Computed values

* W3S4Se2 (Cm), sheet, 2 layers: HSE06@PBE computed Eg 1.73 eV
* Ba3ZnP2S (P4/mmm), (110) surface, 16.5 Å film: HSE06@PBE computed Eg 1.04 eV